Relaxed structures from a DFT study of the etch step (*N)SiF3 + HCl(g) + NH3(g) → *NH + NH3(g) + SiClF3(g) (HCl breaking the last Si-N back bond, with NH3 as the proton's relay; once the site has reacted with 2 HF) on β-Si3N4(0001) with 6.0 NH2 and 6.0 NH per nm²

They can include metastable forms, forms that only their symmetry keeps from distorting, and reference structures, such as a clean host or a free molecule. Many lattices were held, and may come from another functional. Learned potentials proposed many of the starting structures, and made any amorphous part.

A slab (1 Cl, 3 F, 49 H, 69 N and 45 Si atoms), relaxed in r2SCAN+rVV10 with the first 60 atoms held:
167
Lattice="13.1581 0 0 -6.5791 11.3953 0 0 0 25" pbc="T T F"
H 10.91 0.98 6
H 6.86 1.36 6
H 1.97 1.46 6
H 4.33 4.77 6
H 0.28 5.16 6
H 8.55 5.26 6
H -2.25 8.57 6
H 6.86 8.96 6
H 1.97 9.06 6
H 4.55 1.87 6.36
H -0.66 2.73 6.36
H 9.27 3 6.36
H -2.03 5.66 6.36
H 5.92 6.52 6.36
H 2.69 6.8 6.36
H 4.55 9.46 6.36
H -0.66 10.32 6.36
H -3.89 10.6 6.36
N 8.77 0 7.2
Si 10.49 0.21 7.2
Si 7.73 1.38 7.2
Si 1.52 2.21 7.2
N -0.2 2.39 7.2
N 4.61 2.43 7.2
N 8.75 2.78 7.2
N 2.19 3.8 7.2
Si 3.91 4.01 7.2
Si 1.15 5.18 7.2
Si 8.1 6.01 7.2
N -1.97 6.22 7.2
N 6.38 6.19 7.2
N 2.17 6.58 7.2
N 8.768 7.6 7.2
Si -2.67 7.81 7.2
Si 7.73 8.98 7.2
Si 1.52 9.8 7.2
N -0.2 9.99 7.2
N 4.61 10.02 7.2
N -4.41 10.38 7.2
N 4.39 0 8.65
N 10.98 1.02 8.65
N 1.97 1.37 8.65
N 6.78 1.41 8.65
Si 5.06 1.59 8.65
Si -1.15 2.42 8.65
Si 9.25 3.59 8.65
N -2.19 3.8 8.65
N 4.41 4.82 8.65
N 0.2 5.2 8.65
N 8.55 5.17 8.65
Si -1.52 5.39 8.65
Si 5.43 6.22 8.65
Si 2.67 7.38 8.65
N 4.39 7.6 8.65
N -2.17 8.62 8.65
N 1.97 8.97 8.65
N 6.78 9 8.65
Si 5.06 9.19 8.65
Si -1.15 10.02 8.65
Si -3.91 11.18 8.65
N 8.769 0.006 10.131
Si 10.493 0.202 10.104
Si 7.742 1.402 10.1
Si 1.497 2.217 10.092
N -0.227 2.396 10.095
N 4.636 2.427 10.085
N 8.762 2.802 10.102
Si 3.914 4.003 10.117
Si 1.154 5.189 10.124
Si 8.087 6.004 10.105
N -1.932 6.214 10.104
N 6.36 6.181 10.099
N 2.173 6.595 10.096
N -4.379 7.589 10.122
Si -2.658 7.792 10.106
Si 7.739 8.976 10.11
Si 1.507 9.816 10.084
N -0.214 9.983 10.092
N 4.619 10.014 10.101
N -4.386 10.367 10.09
N 2.193 3.805 10.17
N 2.017 1.348 11.445
Si 5.078 1.57 11.522
Si 2.692 7.413 11.533
N 1.955 8.983 11.544
Si -1.165 9.992 11.545
Si -3.891 11.188 11.533
N 10.972 1.002 11.561
N 6.801 1.424 11.556
Si -1.174 2.408 11.558
Si 9.248 3.62 11.563
N 4.39 4.805 11.59
N 0.25 5.216 11.617
N 8.527 5.186 11.563
Si -1.487 5.387 11.574
Si 5.415 6.215 11.558
N 4.397 7.609 11.609
N -2.157 8.591 11.562
N 6.815 9.027 11.573
Si 5.099 9.192 11.561
N -2.172 11.379 11.629
N -2.188 3.808 11.65
H 2.219 1.968 12.223
N -0.202 2.431 12.933
N 4.51 2.413 12.877
N 8.754 2.743 12.949
N -2.046 6.251 12.934
N 6.419 6.255 12.928
N 2.225 6.559 12.931
Si 1.524 9.865 12.944
N -0.165 10.044 12.937
N 4.543 10.043 12.937
N -4.423 10.403 12.945
Si 10.49 0.228 13.039
Si 7.721 1.391 13.022
Si 8.106 6.043 13.02
Si -2.697 7.831 13.035
Si 4.013 4.021 13.099
Si 1.171 5.218 13.104
N -4.395 7.625 13.144
Si 7.742 9.017 13.067
N 8.77 0.014 13.197
H 0.423 1.676 13.161
H 4.277 1.796 13.645
H 9.509 2.693 13.635
N 2.308 3.962 13.599
H -2.497 5.623 13.604
H -0.464 10.8 13.56
H -0.456 3.01 13.719
H 2.945 6.63 13.656
H 5.939 6.639 13.741
H 4.596 9.478 13.784
H -3.835 10.577 13.751
H 1.395 7.94 14.227
N 6.709 1.298 14.425
N 8.66 5.224 14.431
H -0.678 5.918 14.367
N 1.765 8.877 14.443
N 10.88 1.096 14.473
N 0.137 5.323 14.468
N -2.206 8.6 14.495
H -1.413 9.224 14.457
H 6.075 2.063 14.625
H 8.385 4.266 14.588
N 4.74 4.525 14.56
H 5.753 4.538 14.562
N 6.976 9.186 14.577
H 11.827 1.37 14.682
H 6.537 10.083 14.745
H 2.733 8.668 14.795
H 4.422 5.371 15.033
H 6.393 8.467 14.996
Si 2.153 3.264 15.134
H -2.949 8.944 15.088
H 1.197 9.264 15.236
H 10.404 0.772 15.305
H 7.216 1.038 15.262
H 8.646 5.77 15.283
F 3.172 2.067 15.379
H 0.569 5.445 15.376
F 0.77 2.551 15.452
Cl 4.295 7.612 15.507
F 2.309 4.285 16.334
H -0.686 8.813 16.49
N 0.025 9.52 16.668
H -0.47 10.39 16.84
H 0.491 9.267 17.534

A slab (3 F, 45 H, 68 N and 45 Si atoms), relaxed in r2SCAN+rVV10 with the first 60 atoms held:
161
Lattice="13.1581 0 0 -6.5791 11.3953 0 0 0 25" pbc="T T F"
H 10.91 0.98 6
H 6.86 1.36 6
H 1.97 1.46 6
H 4.33 4.77 6
H 0.28 5.16 6
H 8.55 5.26 6
H -2.25 8.57 6
H 6.86 8.96 6
H 1.97 9.06 6
H 4.55 1.87 6.36
H -0.66 2.73 6.36
H 9.27 3 6.36
H -2.03 5.66 6.36
H 5.92 6.52 6.36
H 2.69 6.8 6.36
H 4.55 9.46 6.36
H -0.66 10.32 6.36
H -3.89 10.6 6.36
N 8.77 0 7.2
Si 10.49 0.21 7.2
Si 7.73 1.38 7.2
Si 1.52 2.21 7.2
N -0.2 2.39 7.2
N 4.61 2.43 7.2
N 8.75 2.78 7.2
N 2.19 3.8 7.2
Si 3.91 4.01 7.2
Si 1.15 5.18 7.2
Si 8.1 6.01 7.2
N -1.97 6.22 7.2
N 6.38 6.19 7.2
N 2.17 6.58 7.2
N 8.768 7.6 7.2
Si -2.67 7.81 7.2
Si 7.73 8.98 7.2
Si 1.52 9.8 7.2
N -0.2 9.99 7.2
N 4.61 10.02 7.2
N -4.41 10.38 7.2
N 4.39 0 8.65
N 10.98 1.02 8.65
N 1.97 1.37 8.65
N 6.78 1.41 8.65
Si 5.06 1.59 8.65
Si -1.15 2.42 8.65
Si 9.25 3.59 8.65
N -2.19 3.8 8.65
N 4.41 4.82 8.65
N 0.2 5.2 8.65
N 8.55 5.17 8.65
Si -1.52 5.39 8.65
Si 5.43 6.22 8.65
Si 2.67 7.38 8.65
N 4.39 7.6 8.65
N -2.17 8.62 8.65
N 1.97 8.97 8.65
N 6.78 9 8.65
Si 5.06 9.19 8.65
Si -1.15 10.02 8.65
Si -3.91 11.18 8.65
N 8.77 0.005 10.128
Si 10.49 0.201 10.101
Si 7.739 1.396 10.101
Si 1.5 2.211 10.096
N -0.224 2.4 10.092
N 4.631 2.422 10.09
N 8.759 2.799 10.097
Si 3.917 4 10.116
Si 1.157 5.187 10.122
Si 8.085 6.003 10.103
N -1.937 6.216 10.102
N 6.358 6.182 10.096
N 2.178 6.591 10.096
N -4.382 7.589 10.13
Si -2.659 7.796 10.105
Si 7.742 8.98 10.102
Si 1.508 9.812 10.098
N -0.214 9.984 10.094
N 4.62 10.015 10.094
N -4.384 10.367 10.092
N 2.195 3.801 10.178
N 2.005 1.333 11.454
Si 5.074 1.571 11.535
Si 2.68 7.419 11.537
N 10.981 1.004 11.552
N 6.795 1.419 11.554
Si -1.171 2.411 11.551
Si 9.247 3.609 11.559
N -2.19 3.806 11.647
N 4.396 4.807 11.587
N 0.241 5.21 11.608
N 8.534 5.182 11.558
Si -1.493 5.385 11.567
Si 5.417 6.217 11.556
N 4.396 7.611 11.638
N -2.163 8.598 11.558
N 1.962 8.984 11.55
N 6.807 9.031 11.56
Si 5.089 9.2 11.555
Si -1.149 9.994 11.558
Si -3.892 11.176 11.552
N -2.174 11.376 11.651
H 2.188 1.951 12.239
N -0.193 2.447 12.927
N 4.517 2.437 12.889
N 8.75 2.731 12.938
N -2.05 6.248 12.933
N 6.439 6.261 12.917
N 2.211 6.533 12.915
N -0.146 10 12.94
N 4.573 10.065 12.935
Si 10.474 0.237 13.023
Si 7.718 1.369 13.019
Si 8.126 6.038 13.01
Si -2.68 7.84 13.026
Si 7.726 8.997 13.035
Si 1.547 9.809 13.016
N -4.427 10.381 12.971
Si 3.994 4.038 13.093
Si 1.153 5.204 13.094
N 8.768 0.005 13.182
H 0.374 1.652 13.176
N -4.383 7.628 13.184
H 9.506 2.681 13.623
N 2.293 3.946 13.598
H -2.519 5.616 13.588
H 2.931 6.603 13.627
H 6.098 6.93 13.609
H 4.199 9.431 13.64
H -0.501 10.667 13.625
H 4.309 1.82 13.665
H -0.524 2.968 13.724
H -3.712 10.384 13.697
H -0.694 5.882 14.341
N 6.711 1.312 14.423
N 8.673 5.2 14.416
N -2.224 8.722 14.434
N 6.718 8.892 14.439
N 2.1 8.971 14.429
N 10.868 1.116 14.458
N 4.704 4.666 14.523
H 5.676 4.941 14.475
N 0.119 5.287 14.465
H 6.112 2.102 14.628
H 8.386 4.241 14.551
H 1.702 8.055 14.591
H -1.244 8.912 14.588
H 6.098 9.671 14.614
H 11.823 1.324 14.706
Si 2.1 3.245 15.12
H 4.197 5.279 15.145
H 10.344 0.822 15.272
H 7.188 1.01 15.263
H 8.647 5.727 15.279
H -2.687 8.437 15.286
H 7.234 8.659 15.279
H 2.054 9.53 15.271
F 3.172 2.108 15.402
H 0.559 5.468 15.358
F 0.741 2.505 15.462
F 2.257 4.294 16.307
